First-principles data

According to vdW-DF2, AlMeCl2 adsorbed on bare Ru(0001) (coverage 0.99 per nm², reacted: split into AlCH3Cl (on Ru) and Cl (on Ru), 1 Al-Cl bond opened) (remark: the same calculation in r2SCAN+rVV10 missed its lab check; counts from the monomer, though the vapour can be largely dimers; other products may be lower) has an E_ads for reactive adsorption from the gas phase (negative if exothermic) of -1.49 eV.

According to RPBE, a lone ruthenium adatom on a pseudomorphic Pt monolayer film on Ir(111) (remark: the same calculation in r2SCAN+rVV10 missed its lab check on metal adatoms; the added element's arrangement is assumed) has an adatom adsorption energy, E_ads = E(slab+atom) − E(slab) − E(atom) of -3.293 eV.

According to rev-vdW-DF2, the reaction Sc(N(CH3)2)3* + H* → Sc(N(CH3)2)2* + HN(CH3)2* on Al/Sc-terminated Al3Sc(111) (remark: the saddle is only one stage's, and another may be higher; DFT didn't follow the whole path) has a d_TS(Sc-N), breaking bond of 2.13 Å, a d_TS(N-H), forming bond of 1.54 Å, a magnitude of the TS imaginary frequency with the slab atoms held fixed of 1045 cm⁻¹, a Bader charge on the adsorbate in the transition state (net) of -0.51 e and a zero-point energy correction to the forward activation energy of -0.03 eV.

At the r²SCAN+rVV10 level, a single F adatom on monolayer WSe2 (remark: this method missed its lab check on barriers; may depend on the cell and k-mesh) shows a ΔE_hop, easy direction of 0.233 eV.

According to RPBE-D3//r²SCAN+rVV10, SF₆ adsorbed on fluorinated rutile TiO₂(110) with 5.2 terminal and 5.2 bridging F per nm² (molecular adsorption, coverage 0.87 nm⁻²) (remark: not checked against measurements; depends on the slab's thickness; the surface is metastable, as it has a lower form) has an energy of adsorption, negative when adsorption is favorable of -0.19 eV.

According to transition-state theory on ωB97M-V//r²SCAN+rVV10, the reaction Ge2H6 → Ge2H5* + H* (with the H going to the surface's O, opening one of the surface's Si-O bonds) on dried amorphous SiO2, with strained, exposed Si and 1.4 free OH per nm² (1.45 nm² cell, gas at 10 Pa) (remark: r2SCAN+rVV10 missed its lab check on sticking probabilities; one patch of a glass that a learned potential made; the slab has a lower form) has an Arrhenius activation energy of the reaction from the adsorbed state at 250 °C of 1.58 eV, a lg(k/s⁻¹) for the reaction starting from the adsorbed state, 250 °C of -2.4, a log10(k_rev/s⁻¹) at 250 °C of -7.9 and a log10 of the reaction probability at 250 °C of -13.7.

At the RPBE on rescaled r²SCAN geometries level, the point defect Cᵢ in Ni₃Si (Pm3̄m, #221) (P_CH₄ = P_H₂ = 1 bar, solid solution only, compounds not considered) (remark: not checked against measurements) shows a log10 of the carbon solubility (atoms per host atom) at 100 °C of -28.8, a log10 of the carbon solubility (atoms per host atom) at 400 °C of -14.1 and a log10 of the carbon solubility (atoms per host atom) at 800 °C of -7.0.

At the r²SCAN with semicore states level, an O atom (bonded to 4 Ga at 1.86 to 2.08 Å) in Ga₂O₃ (amorphous) (defect-free quenched configuration #4) (remark: such values missed their lab check; a learned potential made the glass) shows a C_Q (e²qQ/h) of ¹⁷O of 4.39 MHz.